[r2SCAN] TaV2N3 in P31m: enthalpy of formation = -0.9 eV/atom
[PBEsol] AuBiO2 in P21/m: enthalpy of formation = -0.8 eV/atom
[SevenNet-l3i5 (machine-learned potential)] Ag2GeSiSe4 in Fmm2: enthalpy of formation = -0.2 eV/atom
[r2SCAN+rVV10] BeZn5S4Se2 in P3m1 (remark: doubtful: it includes the strain energy of another functional's geometry): enthalpy of formation = -1.0 eV/atom
[PET-MAD-S 1.6+D3(BJ) (machine-learned potential)] Si2STeSe2 in Cm: enthalpy of formation = -0.5 eV/atom
[PET-OMat-S (machine-learned potential)] ordered Y2Se2.5S0.5 in P-1: enthalpy of formation = -1.9 eV/atom
[PET-OMAD-S (machine-learned potential)] ZnTlAlSe3Te in P1: enthalpy of formation = -0.5 eV/atom
[r2SCAN] indium tantalate in I41/a: enthalpy of formation = -2.5 eV/atom
[PET-OMAD-S (machine-learned potential)] LuZnAl in Imma: enthalpy of formation = -0.5 eV/atom
[r2SCAN] ordered MgS0.75Te0.25 in Cm: enthalpy of formation = -1.5 eV/atom
[optB88-vdW] YWN3 in Cmcm: enthalpy of formation = -1.4 eV/atom
[revTPSS] TlAlS2 in I-4m2: enthalpy of formation = -0.8 eV/atom
[AM05] CaAlPO in P63mc (remark: doubtful: it includes the strain energy of another functional's geometry): enthalpy of formation = -1.9 eV/atom
[PBEsol] HfCu4Al3 in P4/mmm: enthalpy of formation = -0.3 eV/atom
[PBEsol] ZrPtIn in F-43m: enthalpy of formation = -0.7 eV/atom
[r2SCAN+rVV10] Co3In2Ge2 in Immm: enthalpy of formation = 0.1 eV/atom
[MACE-MPA-0 (machine-learned potential)] CaBi2 in Cmcm: enthalpy of formation = -0.6 eV/atom
[r2SCAN] RuNiSn4 in R-3m: enthalpy of formation = -0.1 eV/atom
[PET-OMat-S (machine-learned potential)] Ni5Cd in P4/mmm: enthalpy of formation = 0.1 eV/atom
[LDA] Ta2TiN3 in P-62c (remark: doubtful: it includes the strain energy of another functional's geometry): enthalpy of formation = -1.7 eV/atom
[HSE06] MgCd2Zn3Se6 in Cm: enthalpy of formation = -0.9 eV/atom
[HSE06] BaSrCuZn in R3m: enthalpy of formation = -0.1 eV/atom
[r2SCAN] AlGe in Cm: enthalpy of formation = 0.1 eV/atom
[r2SCAN+D3(BJ)] Sc8LiMg3 in Cm: enthalpy of formation = 0.0 eV/atom